Compound, Symmetry, System, Functional, Result
tetragonal CaCd3Zn, No. 107, -, SevenNet-0 (machine-learned potential), elastic constant C44 12.54 GPa; Poisson's ratio (Hill average) 0.412
tetragonal CsIn2NbTe4, No. 121, -, PBEsol+DMFT, largest lasting moment of a d shell in the paramagnet 0.004 μB; largest instantaneous moment of a d shell 1.738 μB
rhombohedral SrIrGe2, No. 166, "biaxial ε_∥ = +0.75%, (0001) plane", DFT-PBEsol, volume 21 Å³ per atom
cubic Ir2CuTa, No. 225, -, DFT-HSE06, bulk modulus 287 GPa